HSE06 hybrid DFT predicts that Pb2MgSnSe4 [P2/m] has a volume per atom of 26.7 A^3/atom. PET-OMat-S+D3(BJ) (machine-learned potential) predicts that PbCl4 [I-42m] (at 4.5 GPa) (remark: without LO-TO splitting) has a highest phonon wavenumber at q = 0 (without LO–TO splitting) of 344 cm^-1. SevenNet-0 (machine-learned potential) gives NiCu2Al [F-43m] an E_f of -0.29 eV per atom. HSE06+BSE gives GaNbO4 [C2/m] an E_b^exc of the direct-exciton ground state of 1.002 eV, an energy of the first bright exciton of 4.671 eV and an index of refraction at 589 nm (excitons included) of 2.154. SCAN+rVV10 gives SrNbNO2 [P4mm] a volume per atom of 13.7 A^3/atom. DFT (PBEsol) gives ordered Ba0.5Ca0.5AuAg [P-3m1] (at 8 GPa) a volume per atom of 21.9 A^3/atom. r2SCAN meta-GGA predicts that LaPdSi [P-6m2] (+1.2% uniaxial strain along [1-100]) (remark: without LO-TO splitting) has a highest phonon wavenumber at q = 0 (without LO–TO splitting) of 296 cm^-1. TM predicts that Hf4AlPC2 [P-6m2] has a volume per atom of 15.6 A^3/atom. SG4 gives SrThBr6 [R-3] (on the lattice of SrThCl6) a minimum optical phonon frequency ω_min at the Γ point (imaginary modes negative) of 31.84 cm^-1. TM gives Nb5Mo [Cmmm] (-1.2% uniaxial strain along [010]) a volume per atom of 17.4 A^3/atom. r2SCAN meta-GGA predicts that Ba4Pt [Pm-3m] (remark: without LO-TO splitting) has a highest phonon wavenumber at q = 0 (without LO–TO splitting) of 91 cm^-1. HLE16 gives KSrHgAs [F-43m] a theoretical min. direct gap of 1.471 eV. DFT (PBEsol) predicts that In3AsSb2 [P3m1] has an E_f of -0.09 eV per atom. PET-OMat-S (machine-learned potential) gives In2Al3P4As [R3m] (remark: without LO-TO splitting) a highest phonon wavenumber at q = 0 (without LO–TO splitting) of 431 cm^-1. SCAN gives Mg2Y6Ga3Si [I4mm] (-2.4% biaxial strain in the (001) plane) an average DOS within approximately ±0.4 eV of the Fermi level of 0.614 states/eV per atom. HSE06 hybrid DFT predicts that YFe2P2 [I4/mmm] (on the lattice of YRu2P2) has an average DOS within approximately ±0.2 eV of the Fermi level of 0.244 states/eV per atom.